{"compound": "sinoite (disilicon dinitride oxide)", "system": "uniaxial [001] strain of +2%, laterally clamped", "method": "HSE06@PBE", "calculated smallest direct gap [eV]": 6.315}
{"compound": "Pb₂TiSnO₆", "space_group": "P4mm, tetragonal", "method": "GGA-PBE", "calculated smallest direct gap [eV]": 1.974}